According to LAK on r²SCAN geometries, an O atom (bonded to 1 Ga and 2 Zn; 3.90 Å from the defect) at an O vacancy holding one H (charge -1; as H on metal; the missing O was bonded to 3 In and 1 Zn; nearest metals Zn at 1.6 Å, In at 1.9 Å, In at 2.4 Å, In at 2.4 Å and Ga at 3.5 Å) in amorphous InGaZnO4 (remark: such values missed their lab check; a learned potential made the glass; metals trap two of the electrons, and in HSE06 such forms are almost never as stable as charge +1) has a ¹⁷O NMR quadrupolar coupling parameter C_Q of 5.52 MHz.